Computed values

YNiZn (P-62m, hexagonal) by r2SCAN -> mean Bader charge (Y) 1.57 e, mean Bader charge (Ni) -1.17 e, mean Bader charge (Zn) -0.40 e
PrCu2Ge2 (I4/mmm, tetragonal) by r2SCAN -> electrons per atom (filled shells, Pr 5d) 2.3, band centre from the Fermi level (filled shells, Pr 5d) -2.67 eV, electrons per atom (filled shells, Cu 3d) 9.7, band centre from the Fermi level (filled shells, Cu 3d) -3.49 eV, electrons per atom (filled shells, Ge 4s) 1.4, band centre from the Fermi level (filled shells, Ge 4s) -9.11 eV
Zr4Sn2CN (P-3m1, trigonal) by r2SCAN (remark: metallic, and in good metals electrons carry most of the heat) -> electronic thermal conductivity by Wiedemann Franz at 300 K 36 W/(m K), bulk over shear modulus 1.69, longitudinal sound speed 5.89 km/s, transverse sound speed 3.39 km/s, mean sound speed 3.76 km/s, Debye temperature 430 K, minimum lattice thermal conductivity 1.0 W/(m K)
Nb6VW (Amm2, orthorhombic) by r2SCAN -> electrons per atom (filled shells, Nb 4d) 4.3, band centre from the Fermi level (filled shells, Nb 4d) -1.78 eV, electrons per atom (filled shells, V 3d) 3.8, band centre from the Fermi level (filled shells, V 3d) -1.44 eV, electrons per atom (filled shells, W 5d) 4.9, band centre from the Fermi level (filled shells, W 5d) -1.93 eV
CaBiCr2O8 (F222, orthorhombic) by HSE06 -> calculated least direct gap 1.08 eV
SrZn3Ge2 (C2/m, monoclinic) by r2SCAN -> mean Bader charge (Sr) 1.39 e, mean Bader charge (Zn) 0.13 e, mean Bader charge (Ge) -0.89 e
NaAg2PSe4 (I-42m, tetragonal) by r2SCAN+rVV10 -> nearest neighbours (P–Se) 2.22 Å, nearest neighbours (Ag–Se) 2.63 Å, nearest neighbours (Na–Se) 3.18 Å
LiHgPaCl6 (P-31c, trigonal) by r2SCAN+rVV10 -> calculated band gap 1.15 eV
Sc6TeSe3S2 (C2/m, monoclinic) by r2SCAN -> nearest neighbours (Sc–S) 2.56 Å, nearest neighbours (Sc–Se) 2.62 Å, nearest neighbours (Sc–Te) 2.87 Å
Rb3CmSb2O6 (P-3m1, trigonal) by HSE06 -> calculated band gap 3.59 eV
K3Sr2PuO6 (C2/m, monoclinic) by r2SCAN -> nearest neighbours (Pu–O) 2.17 Å, nearest neighbours (Sr–O) 2.53 Å, nearest neighbours (K–O) 2.72 Å
SrTiTaIr2 (I-4m2) by r2SCAN -> formation energy -0.64 eV per atom